interstitial oxygen in amorphous indium gallium zinc oxide (In:Ga:Zn = 1:3:2), at a site where it rests at charge 0 as a peroxide ion, with O bonded to Ga at 1.94 Å, Ga at 2.12 Å, and O bonded to Zn at 2.02 Å, Ga at 2.16 Å, Zn at 2.19 Å
functional: hybrid DFT (HSE06)
remark: a learned potential made the glass; not checked against measurements, and a related check on crystals missed; a single hole may be bound too weakly; one site in one model; a lower form of another sort isn't counted
acceptor level (0/-1) below E_c: 1.46 eV
double acceptor level (-1/-2) below E_c: 1.99 eV
acceptor level (0/-1) above E_v: 1.33 eV
double acceptor level (-1/-2) above E_v: 0.79 eV